According to HSE06, scheelite-type calcium molybdenum oxide in I41/a, #88 has a net magnetic moment μ of 0.00 μB/atom.

According to r2SCAN, tetragonal Be2PdS3 in P42/mmc, #131 has a V/N of 15.9 Å³ per atom.

At the r2SCAN+rVV10 level, Ag4CuI5 in I-4 shows a bulk modulus K of 35 GPa.

At the harmonic phonons (r2SCAN+U, with PBEsol+U's Born charges) level, CrMoF6 in R-3 shows a minimum Γ-point optical phonon frequency using r2SCAN with a Hubbard U correction (imaginary modes negative) of 140 cm-1, a r²SCAN+U mean phonon frequency ⟨ω⟩ of 313 cm-1, a vibrational zero-point energy at the r2SCAN+U level of 58.2 meV/atom and a highest r2SCAN+U phonon frequency of 673 cm-1.

According to r2SCAN, calcite-type gallium orthoborate (temperature: 300) has a c-axis lattice thermal conductivity at 300 K from the Boltzmann transport equation with r2SCAN of 17.52 W/m-K.

According to r2SCAN, with a whole hole, hexagonal Ca4(O2)F6 in P63/mmc, #194 (element: O, hole: whole) has a position of the first maximum in the first derivative of the full-core-hole O K-edge XAS spectrum of 531.5 eV, a full-core-hole first-peak position in O 1s XAS of 531.8 eV, an absorption cross-section at the first O K-edge peak with a full core hole of 4.239 Mb and a position of the oxygen K-edge absorption maximum in the full core-hole (FCH) approximation of 531.8 eV.

According to Boltzmann equation in r2SCAN, tetragonal BaSrHgGe in P4/nmm, #129 has a relative coherence contribution to the lattice thermal conductivity at 300 K (BTE, r2SCAN) of 15.71 %, a r2SCAN Boltzmann-transport lattice thermal conductivity anisotropy (highest/lowest direction) at 300 K of 1.23, a r2SCAN BTE phonon thermal conductivity κph in the direction of poorest heat conduction at 300 K of 0.55 W/m-K, a r2SCAN Boltzmann-equation mean phonon linewidth relative to frequency at 300 K of 4.95 % and an average κL (r2SCAN, 300 K) of 0.64 W/m-K.

According to derived from AMSET without the carriers' screening of phonons (r2SCAN's bands fitted to HSE06's, with spin-orbit coupling), and from the phonons' Boltzmann equation (r2SCAN+rVV10), orthorhombic ordered CdSb0.5As0.5 in Pca21, #29 (temperature: 300) has a p-type zT_max at 600 K with κ_lat extrapolated from 300 K of 1.19.

According to PBEsol, the (110) L12 LuGa3 surface has a workfunction of 4.11 eV.

At the r2SCAN, from the optical spectrum level, orthorhombic molybdenum(IV) oxide in Pnma, #62 shows a plasma frequency ωp of the free electrons of 2.63 eV.

According to Boltzmann equation in r2SCAN+rVV10, with Hg's mass set to 112.4, HgCdTe2 in I-42d (temperature: 300, mass of: Hg, mass: 112.4) has a relative coherence contribution to the lattice thermal conductivity at 300 K (BTE, r2SCAN, one element's mass changed) of 13.00 %, a four-phonon contribution to the total scattering rate of heat-carrying phonons at 300 K with one element's mass modified (BTE, r2SCAN) of 42.0 %, a κ-weighted median phonon MFP at 300 K with mass substitution on one element (Boltzmann transport, r2SCAN meta-GGA) of 14.8 nm, a BTE-calculated LTC along the a axis at 300 K using r2SCAN with one element assigned a different mass of 0.97 W/m-K, a b-axis lattice thermal conductivity at 300 K (BTE, r2SCAN) with the atomic mass of one element changed of 0.97 W/m-K and a c-axis lattice thermal conductivity at 300 K from the Boltzmann transport equation in r2SCAN with the atomic mass of one element altered of 1.03 W/m-K.

At the r2SCAN level, cubic Ba2MgUO6 in Fm-3m, #225 shows a net magnetic moment μ of 0.00 μB/atom.